First-principles data

Crystal & Symmetry & Case & Theory & Remark & Result \\
\hline
Na$_{6}$AsPS$_{8}$ & Pm, no. 6 & - & PBEsol & doubtful & harmonic average of the effective mass of holes over crystal directions 3.941 m0 \\
Ag7AuSn & Imm2 & - & SevenNet-l3i5 (machine-learned potential) & - & formation energy from the elements -0.02 eV atom⁻¹ \\
PdPt$_{4}$Ru & P4/mmm, no. 123 & (110) face, 3.9-Å-thick slab & MS-B86bl & doubtful & DOS near E$_{F}$ (about ±0.2 eV) 1.344 states/eV per atom \\
Ba2ZrRuO6 & Fm-3m & - & MS-B86bl & - & DOS near E$_{F}$ (about ±0.4 eV) 0.252 states/eV per atom; near-E$_{F}$ spin polarization -94.45 %; highest spin moment of any atom 1.414 Bohr magnetons \\